Calculated properties

ωB97M-V/SMD//B3LYP-D4 run on transition state 3 for aqueous-phase rupture of the Si–N bond by NH3 in a Si(NHSiH3)2F-NHSiH3 cluster representing silicon nitride, 3 further explicit waters, etchant at 1 mol/L, associative path; at this point: Si-N forms finished: Si-N Wiberg bond order (bond to the leaving group) = 0.42, intrinsic atomic orbital charge on the central Si = 1.78 e, intrinsic atomic orbital charge on the leaving N = -0.92 e, Si-N Wiberg bond order (forming bond) = 0.11
r2SCAN run on tetragonal PbTiO3 (P4mm), Ga on Ti's site (remark: this charge state isn't settled) finished: Bader charge of the Ga atom (defect charge +1) = 1.99 e
B2GP-PLYP-D3(BJ)//ωB97X-D3(BJ) run on dissociative electron attachment to gas-phase MoH(CO) yielding Mo(CO)⁻ + H (remark: not checked against measurements; a ground state's spin is unsure) finished: thermochemical threshold energy at 0 K = 2.03 eV
r²SCAN+rVV10 run on clean InP(110), C atom (in C2H6N; bonded to 3 H and N; one of 2 alike) of the adsorbed product of the step Hf(NMe2)4 → Hf(NMe2)3* + NMe2*, coverage 0.68 per nm² (remark: the product may have lower forms) finished: shortest bond length C-H = 1.09 Å, longest bond length C-H = 1.10 Å, bond length C-N = 1.44 Å, height above the adsorbate-free surface's top heavy atom = 2.0 Å
r2SCAN run on Ti2N (#136), Cu atom occupying a Ti lattice site, rich limits set by the pure elements or spontaneous vacancies, ignoring other compounds (remark: not checked against measurements) finished: solution energy (Ti-rich, Cu from bulk Cu) = 3.29 eV, solution energy (N-rich, Cu from bulk Cu) = 1.09 eV
r2SCAN run on wurtzite AlN with 8.33% La on the cation sublattice, stress-free, one quasi-random Al44La4N48 cell, single domain (remark: not checked against measurements) finished: piezoelectric constant e33 = 1.45 C/m², piezoelectric constant e31 = -0.56 C/m², piezoelectric constant e15 = -0.42 C/m², piezoelectric constant e31,f of a clamped film = -1.02 C/m²
ωB97M-V without VV10//ωB97X-D3(BJ) run on gaseous GaH3(C2H4), name: (ethylene)trihydridogallium (remark: not checked against measurements) finished: mean static electronic polarizability = 9.12 Å³
transition-state theory on HSE06-D3(BJ)//r²SCAN+rVV10 run on Si0.5Ge0.5(100)-(2×1):Cl (1 Cl per dimer atom), reaction Cl* + SiHCl3 → H* + SiCl4, 1.22 nm² cell, gas at 10 Pa (remark: r2SCAN+rVV10 missed its lab check on sticking probabilities; one random arrangement of the alloy) finished: Arrhenius activation energy of the reaction from the adsorbed state (250 °C) = 1.71 eV, log10 of the rate constant of the reaction from the adsorbed state in s⁻¹ (250 °C) = -4.9, log10 of the reverse rate constant in s⁻¹ (250 °C) = -6.8, log10 of the reaction probability per collision (250 °C) = -18.4
r2SCAN run on tetragonal (P42/nmc) ZrO2 with uncompensated vacancies on 3.12% of the O sites, clamped to the polar phase's (111) plane at +2% biaxial strain, in its own lowest orientation, Zr32O62 cell (remark: not checked against measurements; the tetragonal cell is distorted, and is tetragonal only on average) finished: mean optical permittivity = 5.43
scalar-relativistic r²SCAN run on an isolated pair of neutral Zr and Xe atoms, lowest electronic state found, spin-unrestricted finished: net number of unpaired spins (0.9 Å apart) = 0.00, net number of unpaired spins (1 Å apart) = 2, net number of unpaired spins (1.1 Å apart) = 2, net number of unpaired spins (1.2 Å apart) = 0.00, net number of unpaired spins (1.3 Å apart) = 2, net number of unpaired spins (1.4 Å apart) = 4
RPBE on r²SCAN geometries run on interstitially incorporated W in amorphous MoN, relaxed from the largest voids, mean over sites (remark: not checked against measurements; a learned potential made the glass) finished: solution energy (against bulk W) = 0.91 eV
ωB97X-D3(BJ) run on transition state of the gas-phase ligand exchange Ni(CH2CHCH2)Cp + AlH3 → NiHCp + AlH2(CH2CHCH2), triplet path, step 1 of 2 finished: Al-C distance (bond that the reaction forms) = 2.05 Å, Al-C Mayer bond order (bond that the reaction forms) = 0.84
transition-state theory on ωB97M(2)//PBE0-D3(BJ) run on gas-phase reaction Hf(OEt)4 + H2S → Hf(OEt)3(SH) + EtOH (remark: not checked against measurements; the saddle lies below the separated products; the barrier from the reactants' complex may be much higher) finished: log10 of the rate per molecule in s⁻¹ under 100 Pa of the co-reactant (200 °C) = -0.5, log10 of the rate per molecule in s⁻¹ under 100 Pa of the co-reactant (300 °C) = -0.2, log10 of the rate per molecule in s⁻¹ under 100 Pa of the co-reactant (400 °C) = 0.0
r²SCAN+rVV10 run on 4H-SiC(0001), with one H on each top Si atom, after adsorbing 6.1 HF per nm², 0.98 nm² cell (remark: a rebuilt layer, which a real surface needn't reach; from a provisional projection; on the hexagonally stacked one of this polytype's two terraces) finished: mean H-C ICOHP (added H bonded to 1 C) = -9.04 eV, mean H-C bond order ICOBI (added H bonded to 1 C) = 0.89
transition-state theory on HSE06-D3(BJ)//r²SCAN+rVV10 run on amorphous Si3N4 with 4.3 NH2 and 4.3 NH per nm², Mo(CO)6 adsorbed on a full inhibitor layer of 1,2,4-triazole (bound by triazole + NH2* → C2H2N3* + NH3; 3.4 per nm²), 1.16 nm² cell (remark: not checked against measurements; one patch of a glass that a learned potential made; the slab has a lower form; with estimated vibrations) finished: Arrhenius activation energy of molecular desorption (250 °C) = 0.57 eV, log10 of the rate constant of molecular desorption in s⁻¹ (150 °C) = 9.6, log10 of the rate constant of molecular desorption in s⁻¹ (250 °C) = 11.0, log10 of the rate constant of molecular desorption in s⁻¹ (350 °C) = 11.8
r²SCAN+rVV10 run on wurtzite AlN with Ga on 8.33% of the cation sites, stress-free, one quasi-random Al44Ga4N48 cell, single domain (remark: not checked against measurements) finished: elastic constant C11 = 404 GPa, elastic constant C12 = 140 GPa, elastic constant C13 = 106 GPa, elastic constant C33 = 390 GPa, elastic constant C44 = 120 GPa
r2SCAN run on hcp-Ru STGB (11-23)[1-100] with B solute, one solute atom per 0.83 nm² (remark: only its sign was checked against measurements; the host has moments that may be an artifact) finished: Rice-Wang change in the work of separation per solute atom (negative if embrittling) (solute at its most stable site on either fracture surface) = 0.06 eV, change in the work of separation per area (solute at its most stable site on either fracture surface) = 0.01 J/m²
PBEsol on r²SCAN geometries run on interstitially incorporated W in amorphous Ti35Al15N50, relaxed from the largest voids, mean over sites (remark: not checked against measurements; a learned potential made the glass) finished: solution energy (against bulk W) = 1.15 eV
DD-PBE0 run on H interstitial in low-density amorphous InGaZnO4 (5.24 g/cm³), 168-atom sample no. 4 (remark: a learned potential made the glass; not checked against measurements) finished: transition level below conduction band (+1/-1, between each charge's most stable site, counting only the hydride at -1) = -0.16 eV, transition level below conduction band (+1/-1, between each charge's most stable site) = 0.21 eV
optB88-vdW//r²SCAN+rVV10 run on amorphous Al2O3 with 7.2 OH per nm², reaction OH* + tBuCOOH → O2CtBu* + H2O (tBuCOOH = pivalic acid), 1.11 nm² cell (remark: r2SCAN+rVV10 missed its lab check on barriers; includes a surface proton's move; one patch of a glass that a learned potential made; the slab has a lower form) finished: activation barrier (from the adsorbed state) = 0.35 eV
PBEsol + Landauer transport run on fcc Rh(111) / L10 TiAl(101) junction, listed from the bottom up, matched at 13:6 surface cells, strained by up to 1%, each crystal's close-packed rows turned from the last one's by 16° (remark: the same calculation in r2SCAN missed its lab check on sharp joins of pure metals; an idealized interface; its magnetic state is unsure) finished: specific resistance = 1.08 fΩ m², mean electron reflection probability (incident from the lower Rh) = 75.6 %, mean electron reflection probability (incident from the upper TiAl) = 39.2 %, Landauer conductance per area = 0.5315 ×10¹⁵ S/m²
r2SCAN run on amorphous phase of In-Ga-Zn-O with 2:1:3 cation stoichiometry, O atom (bonded to 1 In, 1 Ga and 2 Zn; 3.46 Å from the defect) at an O vacancy holding one H (charge +1; as H on metal; the missing O was bonded to 1 In, 1 Ga and 2 Zn; nearest metals Ga at 1.8 Å, Zn at 2.0 Å, Zn at 2.4 Å, In at 2.6 Å and Zn at 3.5 Å) (remark: not checked against measurements; a learned potential made the glass; without the cell's charged background, about 0.2 eV higher per unit of positive charge; with the core hole its sign may differ) finished: initial-state O 1s binding-energy shift (relative to its element's mean in the defect-free film) = 0.39 eV, initial-state O 1s binding-energy shift (relative to the same atom without the defect) = 0.19 eV
LAK run on ψ-Au3In2, r2SCAN structure (remark: the lattice has imaginary phonons at 295 K in one or more functionals) finished: mean Fermi velocity = 12.3 ×10⁵ m/s
transition-state theory on ωB97M(2)//PBE0-D3(BJ) with Lindemann falloff run on gas-phase reaction AlH2Cp → AlH + CpH (remark: the same calculation in ωB97M-V missed its lab check on main-group rates; a bond opens before this saddle, over an unknown barrier) finished: log10 of an upper bound on the rate constant in s⁻¹ (300 °C, in 100 Pa of N2) = -7.0